Calculations on C2CeSi in I-42d with HSE06 yield an E_f of 0.08 eV per atom.

With r2SCAN+U, we obtain for O6SiTi3 in Pca2_1 an E_f of -3.05 eV per atom.

Calculations on Mn3N in P6_322 with r2SCAN yield an E_f of -0.33 eV per atom. Measurements on Mn3N (phase not stated) find a formation enthalpy of -0.338 eV/atom (298 K).

With r2SCAN, we obtain for BaIr3La5 in Pnma an E_f of -0.64 eV per atom.

With r2SCAN, we obtain for Ru2S5Sr in P-1 an E_f of -0.92 eV per atom.

With r2SCAN+rVV10, we obtain for MgMo3Co4Ge4 in I-42m an E_f of -0.19 eV per atom.

Calculations on Bi4Sb2Se9 in P-3m1 (no spin) with r2SCAN+rVV10 yield an E_f of -0.38 eV per atom.

Calculations on Li2MgCdHfO5 in C2 with r2SCAN yield an E_f of -2.58 eV per atom.

With r2SCAN, we obtain for ZrRu2O5 in Pnma an E_f of -1.97 eV per atom.

Calculations on CoS6TiW2 in Pmmn with r2SCAN+rVV10 yield an E_f of -0.98 eV per atom.

With HSE06, we obtain for Cu3O4 in P-1 an E_f of -0.47 eV per atom.

With r2SCAN+rVV10, we obtain for BiMgZn in P-3m1 an E_f of -0.01 eV per atom.

With r2SCAN+rVV10, we obtain for Au4PCl in R-3m an E_f of 0.06 eV per atom.

With r2SCAN+U, we obtain for copper stannate (CuSnO3) in Ibca an E_f of -1.44 eV per atom.

With HSE06, we obtain for TlMg2OsO6 in P-1 an E_f of -1.58 eV per atom.

Calculations on Nb4P3N in P63/mmc with r2SCAN+rVV10 yield an E_f of -1.08 eV per atom.